First-principles data

Formula	System	Theory	Remark	Result
silicon	N-Sn pair (N_i–Sn_Si), charge 0, spin 1/2, about Cs symmetry, nucleus: Si with 4 Si at 2.29 to 2.36 Å, 2.29 Å from the atom with the most spin, mean of 2 alike	PBEsol on HSE06 geometries	sensitive to the k-mesh; the isotropic part lacks core polarization	isotropic ²⁹Si hyperfine parameter A_iso -12.5 MHz; axial component b of the ²⁹Si hyperfine tensor (A∥ = a + 2b) -1.24 MHz
complexation equilibrium [Cu(H2O)6]²⁺ + C4H4O5²⁻ ⇌ [Cu(C4H4O5)(H2O)5] + H2O in water	ligand, in any protonation state: L-malate	r2SCAN-D4/SMD//B3LYP-D4 with 12 explicit outer waters	the same calculation in ωB97M-V/SMD missed its lab check; the method's mean absolute error on like measurements is 1.9 log units	log K for binding at 25 °C 9.2
non-crystalline InGaZnO4	In atom (bonded to 6 O; 3.64 Å from the defect) at an O vacancy (charge 0; the missing O was bonded to 1 In, 1 Ga and 1 Zn; nearest metals Ga at 1.7 Å, Zn at 1.8 Å, In at 2.4 Å, Zn at 3.2 Å and In at 3.4 Å)	r²SCAN	such values missed their lab check, which had only other elements; a learned potential made the glass	¹¹⁵In quadrupole coupling C_Q (eQV_zz/h) -120 MHz; quadrupole asymmetry parameter η 0.39
a-TiO2 with a surface OH coverage of 4.1 per nm²	reaction O-H* + MoCl5 → O-MoCl4* + HCl at a full inhibitor layer of butanethiol (bound by BuSH + OH* → C4H9S* + H2O; 2.7 per nm²), less one molecule per cell,, A = 1.46 nm², P = 10 Pa	transition-state theory on HSE06-D3(BJ)//r2SCAN+rVV10	not checked against measurements; from a constrained structure, not a true saddle; one patch of a glass that a learned potential made; other bonds change too; the separated products may be too high; the true top may be higher; with estimated vibrations	log10 of the net rate per site in s⁻¹ at 250 °C, for this reaction in the absence of competing ones -1.4; log10 of the net rate per site in s⁻¹ at 400 °C, for this reaction in the absence of competing ones 1.3; log10 of the net rate per site in s⁻¹ at 550 °C, for this reaction in the absence of competing ones 0.9